gallium zinc oxide (amorphous, 2 Ga per 1 Zn), H atom (neighbours Ga at 1.55 Å (which has 4 O); nearest O at 2.77 and 2.79 Å) at an O vacancy holding one H (charge +1; as H on metal; the missing O was bonded to 2 Ga and 1 Zn; nearest metals Ga at 1.7 Å, Zn at 3.0 Å, Ga at 3.0 Å, Ga at 3.2 Å and Ga at 3.5 Å) / r2SCAN meta-GGA (remark: such values missed their lab check, which had only other elements; a learned potential made the glass; includes a lasting rearrangement of the glass) / C_Q(²H) 0.077 MHz / η (EFG) 0.01
Ti2N (space group P4_2/mnm), Hf diffusing by the vacancy mechanism, Ti-site substitutional–vacancy pair, vacancy also on the Ti site / PBEsol on r²SCAN geometries (remark: not checked against measurements; activation energies built on it missed their lab check) / migration energy along [001] 2.40 eV / upper bound on the barrier to 3D long-range migration, Em 2.43 eV / E_saddle,max (solute hops) − E_min (solute–vacancy pair) 2.27 eV
the reaction Ni(iPr-dad)2(g) + 1/2 [AlCl3]2(g) + 3/2 H2(g) → NiAl(s) + 2 iPr-dad(g) + 3 HCl(g), iPr-dad: 1,4-diisopropyl-1,4-diazabutadiene / r²SCAN+rVV10//rev-vdW-DF2 (remark: this method missed its lab check, putting depositions too far uphill) / ΔE_elec of reaction 3.43 eV / free energy change of the reaction at 200 °C, 1 bar of each gas 1.55 eV / free energy change of the reaction at 300 °C, 1 bar of each gas 1.18 eV / free energy change of the reaction at 400 °C, 1 bar of each gas 0.81 eV
WF adsorbed on Si-terminated tetragonal WSi2(112) precovered with 9.6 F per nm², 1.24 nm² cell / rev-vdW-DF2 (remark: the surface itself rearranges; may include a further rebuilding of the surface) / Bader net charge Q_ads 0.14 e / ΔWF on adsorption 0.02 eV / maximum harmonic vibrational wavenumber of the adsorbate 660 cm^-1
cubic Dy2O3, Al dopant on a Dy site, 8a site, CN = 6 (O), d_avg = 2.28 Å / r²SCAN with HSE06 band edges (remark: a further charge may be stable) / maximum stable charge state 1 e
polar Pca2₁ ZrO2 containing Sr on 6.25% of cation sites together with compensating O-site vacancies on 3.12% of O sites, Zr30Sr2O62 SQS supercell, one configuration, matched to the polar phase's (001) plane at 0% biaxial strain, own lowest-energy orientation / DFT (PBEsol) (remark: not checked against measurements) / calculated E_gap (counting any defect levels) 3.5 eV
alpha-Al2O3 (space group R-3c), Nb dopant on an Al site, total spin moment of 0 μB in the +2 charge state and 1 μB in the +1 charge state / HSE06 hybrid DFT (remark: such energies were too low in their lab check) / Eem for electron capture at q = +2 (vertical, if radiative) 3.30 eV / vertical photoionization energy for electron emission from charge state +1 5.75 eV / vertical luminescence energy for valence-band hole capture, initial defect charge +1 2.36 eV / vertical valence-band-to-defect transition energy, initial charge +2 4.82 eV
amorphous phase of In-Ga-Zn-O with 2:1:1 cation stoichiometry, O atom (bonded to 1 In and 2 Ga; 3.47 Å from the defect) at an O vacancy with one H 3.7 Å away (charge -1; as H on metal; the missing O was bonded to 1 In, 1 Ga and 1 Zn; the metals nearest to the vacant site are In at 2.2 Å, In at 2.6 Å, Ga at 3.3 Å, Zn at 3.6 Å and Ga at 3.8 Å) / HSE06 on r²SCAN geometries (remark: such values missed their lab check; a learned potential made the glass; it may ionize in a larger cell; metals trap two of the electrons, and in HSE06 such forms are almost never as stable as charge +1; includes a lasting rearrangement of the glass) / ¹⁷O NMR quadrupolar coupling parameter C_Q 6.20 MHz
AlI3–F bond-breaking step AlFI3* → AlI3* + F* on Al-terminated D023-ZrAl3(110) / harmonic transition-state theory on optB88-vdW//rev-vdW-DF2 (remark: the same calculation in rev-vdW-DF2 missed its lab check on barriers; DFT didn't follow the whole path) / log10(kf/s⁻¹) at 200 °C 5.2 / log10(kf/s⁻¹) at 300 °C 6.6 / log10(kf/s⁻¹) at 400 °C 7.5 / log10 of the reverse rate constant in s⁻¹ at 300 °C, per site at unit coverages 1.0
Hf(HN(CH3)2)(N(CH3)2)Cp(NH) adsorbed on Hf/N-terminated HfN(100) / r²SCAN+rVV10//rev-vdW-DF2 (remark: the same calculation in rev-vdW-DF2 missed its lab check; some starts fell apart, so it may be short-lived) / reaction energy to form it from solid hafnium and gaseous CH4, NH3 and H2 5.03 eV
Al(CH3)Cl on Rh(100) / rev-vdW-DF2 (remark: this method missed its lab check; some starts fell apart, so it may be short-lived) / reaction energy to form it from solid aluminum and gaseous CH4, HCl and H2 -2.72 eV
indium zinc oxide (amorphous, 2 In per 1 Zn), O atom (bonded to 4 In; 3.53 Å from the defect) at an O vacancy holding one H (charge -1; as H on metal; the missing O was bonded to 4 In; nearest metals In at 1.7 Å, In at 2.4 Å, In at 2.5 Å, In at 2.5 Å and Zn at 2.8 Å) / r2SCAN meta-GGA (remark: such values missed their lab check; a learned potential made the glass; it may ionize in a larger cell; metals trap two of the electrons, and in HSE06 such forms are almost never as stable as charge +1; includes a lasting rearrangement of the glass; the sign means little, as η is near 1) / ¹⁷O NMR quadrupolar coupling parameter C_Q -2.56 MHz / η (EFG) 0.99
B-Nb2O5 (space group C2/c), Pt dopant on a Nb site, at the chemical-potential limit giving the lowest formation energy, Δμ(Pt) = 0 eV, Δμ(Nb) = -7.36 eV (elemental references) / r²SCAN with HSE06 band edges (remark: a lower state may be missing; not checked against measurements) / formation energy in the -2 charge state with the Fermi level at the valence band maximum 7.36 eV / formation energy in the -3 charge state with the Fermi level at the valence band maximum 11.21 eV
Si–N bond-breaking reaction of Si(NHSiH3)2(NH2)-NHSiH3 (a cluster representing silicon nitride) with HF and HCl in water, 3 extra explicit H2O, [preassociated etchant] = 1 M, associative mechanism / ωB97M-V/SMD//B3LYP-D4 (remark: this method missed its lab check) / free energy of the third transition state (Si-N bond breaking) with respect to the isolated reactants at 25 °C -59.7 kJ/mol / G(product complex) − G(separated reactants) at 25 °C -116.2 kJ/mol
layered hexagonal (held flat) GaN with Zn on 16.7% of the cation sites and Ti on 16.7% of the cation sites, clamped to the wurtzite phase's (0001) plane at 0% biaxial strain, one quasi-random Ga32Zn8Ti8N48 cell / r2SCAN meta-GGA (remark: not checked against measurements) / ΔE vs. wurtzite film 407.7 meV per formula unit
V2N (space group P-31m), Pt diffusing interstitially / r2SCAN meta-GGA (remark: not checked against measurements) / in-plane migration barrier, (001) plane 2.76 eV / Em (3D) 3.11 eV / highest saddle-point energy along the Pt diffusion path relative to bulk Pt 7.39 eV
InGaZnO4 (space group P2/m), Li dopant on a Zn site adjacent to an Al dopant on a Ga site, ordered-cation model, N↑ − N↓ equivalent to 1 μB at q = 0 and 0 μB at q = -1 / DD-r²SCAN (remark: the pair isn't bound at some charges; from an extrapolated curve; such barriers missed their lab check, and real ones can be far lower) / electron capture barrier from Marcus theory (initial charge state 0) 0.59 eV / Eb,p (classical, CC diagram, q = -1 before capture) 0.00 eV / Marcus activation energy for hole capture by the defect in charge state -1 0.00 eV
CH3CH(CH3)NH* → CH3CH(CH3)N* + H* step on a η2-CuAl(001) slab with Al/Cu termination, Miller indices referred to axes b < c < a / optB88-vdW//rev-vdW-DF2 (remark: the same calculation in rev-vdW-DF2 missed its lab check) / ETS − EIS, with the adsorbed reactant as initial state 1.48 eV
Ir(111) surface with a 1/4 ML (2×2) oxygen overlayer in fcc hollow sites, Cl atom (bonded to Al, and to Ir of the surface) of intact adsorbed AlMeCl2, adsorbate coverage of 0.98 per nm² / RPBE ΔSCF on r²SCAN+rVV10 geometries (remark: not checked against measurements; at best metastable, as a reacted form is lower) / core-level Cl 2p3/2 binding-energy shift (relative to Cl bonded to Al in gaseous AlMeCl2, after adding the adsorbate-free surface's work function) -1.89 eV
Ti(0001) with a terrace Cl density of 3.4 per nm², etch step *TiCl3 + *Cl → TiCl4(g) (the Ti is an adatom, and takes Cl from the terrace), surface area of 1.19 nm² per cell / r²SCAN+rVV10 (remark: r2SCAN+rVV10's magnetism here may be an artefact) / zero-point contribution to ΔE_rxn to the separated products 0.01 eV
rhombohedral InGaZnO4 (R3m) with Ce substituting for 11.1% of the Zn (1.4×10²¹ dopants per cm³), layered host with Ga and Zn in separate planes, neutral periodic dopants, undoped r2SCAN lattice kept, Wyckoff site symmetry m / r2SCAN meta-GGA (remark: not checked against measurements) / M_tot per dopant 0.90 μB
fluorinated MgO(111), with 13.1 bridging F per nm², recoil ejection of MgF3 from the surface, MgF3 (bridging ligands included) given a 19.11 eV kick normal to and out of the surface, 3 Mg-O and 6 F-Mg bonds to the surface, Mg lying 0.96 Å below the top atom, 0.91 nm² lateral cell, 0 K, one MD run / r²SCAN molecular dynamics / Δr_max of the slab atoms as the ejected MgF3 comes clear 0.23 Å
hydroxyl-terminated hexagonal La2O3(0001) with a surface OH density of 10.0 nm⁻², reaction O-H* + O-Zr(NMe2)3* → (O)2Zr(NMe2)2* + HNMe2 (later ligand exchange; following O-H* + Zr(NMe2)4 → O-Zr(NMe2)3* + HNMe2; the grafted Zr is bonded to one O and two OH of the surface), A = 1.20 nm² per surface cell / rev-vdW-DF2//r²SCAN+rVV10 (remark: not checked against measurements) / reaction energy including product desorption 0.06 eV / reaction energy, final state = products on the surface before desorption -0.53 eV / E_des (product) 0.59 eV
bare β-Ga2O3(010), ligand transfer O* + TiF4 → O-TiF3* + F*, which hands F to a top Ga atom (originally bonded to 3 O), 1.37 nm² cell / r²SCAN+rVV10 (remark: not checked against measurements; includes a rearrangement of the surface; other bonds change too; the surface is metastable, as it has a lower form) / reaction energy relative to the separated reactants, at the most favorable site found -3.97 eV
reaction AlH3(N(CH3)3)* → AlH2(N(CH3)3)* + H* on Al-terminated Al3Ti(110) precovered with 7.1 Br per nm², in-plane cell area 1.4 nm² / harmonic transition-state theory on RPBE//rev-vdW-DF2 (remark: the surface itself rearranges; an adsorbed state may be short-lived; the layer has a lower arrangement that the search missed; the layer rearranges into a higher form than its reference, and a lower one may exist; the search may have missed a lower arrangement of the layer; may include a further rebuilding of the surface; may be too fast, as any rise to the separated fragments isn't counted) / log10(kf/s⁻¹) at 200 °C 6.3 / log10(kf/s⁻¹) at 300 °C 7.5 / log10(kf/s⁻¹) at 400 °C 8.3
SiH3Cl adsorbed on Si-terminated IrSi(011) (axes b < a < c) precovered with 5.1 F per nm², in-plane cell area 1.57 nm² / optB88-vdW//rev-vdW-DF2 (remark: the same calculation in rev-vdW-DF2 missed its lab check on clean surfaces; it may split as it lands) / adsorption energy E_ads (negative = bound) -0.68 eV
bare (0001)-oriented Ru, band of the antisymmetric N-C stretch of CH3 bonded to N (mixed with the rock of CH3 bonded to N; the higher in wavenumber of 2 such; 4 modes per cell) at the reacting site after the step Ta(NMe2)5 → Ta(NMe2)4* + NMe2*, in-plane cell area of 1.0 nm² / rev-vdW-DF2 (remark: such values missed their lab check in r2SCAN+rVV10; the product may have lower forms) / harmonic band position averaged over modes with intensities as weights 1134 cm^-1
O vacancy near the interface of HfO2/SiO2 on Si(001), in amorphous HfO2, 0.1 Å away from interface 3, which is the second interface between SiO2 and HfO2, with 2 bonds to Hf and 1 to Si / HSE06 hybrid DFT (remark: one site in one model; one charge is only metastable; this method missed its lab check; includes rebonding) / mass-weighted structural difference between the equilibrium geometries in charge states +1 and 0 9.5 amu^½ Å
HfO2/SiO2 on Si0.5Ge0.5(001) strained to Si, O atom (bonded to 2 Si at 1.61 to 1.65 Å with an angle of 148°; 2.2 Å from the defect's centre; 1.1 Å into the amorphous SiO2 from the Si0.5Ge0.5/SiO2 interface at the channel's upper face) at an O vacancy (charge 0; 0.1 Å into the amorphous SiO2 from the Si0.5Ge0.5/SiO2 interface at the channel's upper face) in a stack / HSE06 ΔSCF (remark: atoms' shifts narrowly missed their lab check; one small model of the interface; the alloy is an ordered stand-in) / defect-induced shift in the O 1s binding energy of the same atom -0.09 eV
near-interface In_P in the Al2O3/In-terminated InP(001) system, 1.1 Å into the InP from interface 2, the lower cation-terminated (001) face of InP against Al2O3, at a site bonded to 4 In / HSE06 hybrid DFT (remark: one site in one model; includes a wider rearrangement of the stack; this method missed its lab check) / effective correlation energy U_eff at charge state +3 -0.03 eV / effective correlation energy U_eff at charge state +2 0.94 eV / effective correlation energy U_eff at charge state +1 -0.23 eV / effective correlation energy U_eff at charge state 0 0.52 eV / effective correlation energy U_eff at charge state -1 0.23 eV
GaAl7N8 (space group Cm), Pd on Ga's site, an ordered alloy / HSE06 hybrid DFT / dNN(Pd–N) at q = -1 2.12 Å / off-center displacement of Pd (charge state -1) 0.06 Å / dNN(Pd–N) at q = -2 2.16 Å / off-center displacement of Pd (charge state -2) 0.26 Å / dNN(Pd–N) at q = -3 2.18 Å / off-center displacement of Pd (charge state -3) 0.37 Å
HfO2 (space group Pca21), La on Hf's site next to Si on Hf's site, charge 0, spin 1/2, about C1 symmetry, nucleus: Hf with 7 O at 2.05 to 2.31 Å, 2.16 Å from the atom with the most spin / r²SCAN on HSE06 geometries (remark: a lower, rearranged state exists; the electron may be partly the host's own) / spin density integrated over the atom's Voronoi cell 0.002 electrons